tetragonal GeO$_{2}$, germanium-site iridium (IrGe), charge +1, spin 1, about D2h symmetry, nucleus: Ir with 6 O at 1.92 to 1.93 Å, part of the defect and with the most spin by HSE06 (remark: transition-metal guests' couplings missed their lab check; much of the isotropic part may be the PAW potential's error; the PAW potential made test molecules' isotropic parts too large; the orbital term is left out, and may be large; the isotropic part lacks core polarization; in a test radical the isotropic part was over 25% off the all-electron value) => Fermi contact hyperfine coupling of ¹⁹³Ir -80.4 MHz